## Ti2Rh [I4/mmm], (001) surface, 14.5 Å film
HSE06 results
DOS near E$_F$ (about ±0.2 eV): 0.803 states/eV per atom

## FeCr$_2$Se$_4$ (iron chromium selenide) [#12], (010) slab, 7.2-Å-thick slab
r2SCAN results
specific surface energy: 0.79 J m⁻²

## TaNiGe (tantalum nickel germanide) [#62], (010) slab, 5.6-Å-thick slab
SG4 results
DOS near E$_F$ (about ±0.2 eV): 0.758 states/eV per atom

## Cr$_3$N$_2$ (chromium nitride), slab cut parallel to the (0001) plane, thickness ≈ 7 Å, P substituted for the outermost N
HSE03 results
E$_{vac}$ − E$_F$: 5.46 eV

## Sc$_2$PdSi$_2$ (scandium palladium silicide), slab cut parallel to the (100) plane, about 13 Å thick, orientation given in the ordered crystal's axes, with lutetium in place of the outermost scandium
PBEsol results
average nearest-neighbor distance ⟨d$_{NN}$⟩: 2.567 Å
thickness d from the bottommost to the topmost atom: 11.69 Å
nearest-neighbor distance between a substituted site and the rest of the film: 2.861 Å

## NbTeBr$_3$ [#13], neutral V$_{Te}$, 40-atom supercell, referenced to the pure elements
r²SCAN+D3(BJ) results
defect formation enthalpy ΔH$_f$: 0.77 eV

## BaLaCuO$_4$ (barium lanthanum copper oxide) [#107], neutral V$_{Cu}$, 35-atom supercell, referenced to the pure elements
HSE06 results
remark: doubtful: it includes the strain energy of another functional's geometry
defect formation enthalpy ΔH$_f$: 2.60 eV

## Mg$_2$Rh$_5$GaB$_2$ (magnesium rhodium gallium boride) [#127], Al$_{B}$, substituted fraction x = 1/8
PBEsol results
substitution energy: 1.04 eV

## intermetallic MnPdNiGa [#119], (100) slab, 3.8-Å-thick slab
PBEsol results
remark: doubtful
E$_{vac}$ − E$_F$: 4.41 eV

## ZrTi3Se8 [R-3m], sheet, 1 layer
HSE06+D3(BJ) results
remark: doubtful
calculated band-gap energy: 0.32 eV

## Ba$_2$TiTaO$_6$ (barium titanium tantalum oxide) [#225], Mo$_{Ta}$, substituted fraction x = 1/4
LDA results
remark: doubtful: it includes the strain energy of another functional's geometry
substitution energy: 2.87 eV

## intermetallic CrMn$_2$Co [#123], (110) slab, 6.0-Å-thick slab
PBEsol results
remark: doubtful
DOS near E$_F$ (about ±0.2 eV): 0.943 states/eV per atom
degree of spin polarisation around E$_F$: -0.35 %
highest spin moment of any atom: 2.808 Bohr magnetons